Simulation summary

Q: What does HSE06 give for a neutral Zn vacancy (V_Zn) (site 2 of 3) in Zn7Al (No. 187) (supercell of 48 atoms)?
A: The density of states within about 0.4 eV of the Fermi level is 0.181 states/eV per atom.

Task: estimate the r2SCAN result for Ba2AgZn3 (Fmmm).
Answer: density of states within about 0.4 eV of the Fermi level 0.720 states/eV per atom

Q: What does r2SCAN give for Ta substituting for Hf in HfNi6Sb (P4/mmm) (1 in 4)?
A: The density of states within about 0.4 eV of the Fermi level is 0.557 states/eV per atom.

Task: estimate the HSE06 result for a neutral Zn vacancy (4-fold site) in Ca2Zn6Si3 (P31m) (33-atom cell).
Answer: density of states within about 0.4 eV of the Fermi level 0.209 states/eV per atom